Formula	Space group	Functional	Remark	Result
tetragonal CoRuTa4	P4/mmm	DFT-PBEsol	-	density of states at the Fermi level 1.020 states/eV per atom; spin polarisation near the Fermi level -14.90 %; largest atomic spin magnetic moment 0.342 μB
orthorhombic O6PbRu2Sr	Imm2	DFT-r2SCAN	-	net magnetic moment μ 0.4 μB per atom
tetragonal AuCoGe2La	I-4m2	DFT (LDA)	doubtful: it includes the strain energy of another functional's geometry	ΔHf -0.5 eV per atom
tetragonal CsGeI3	P4/mbm	DFT-r2SCAN	-	conduction-band effective mass 0.10 m_0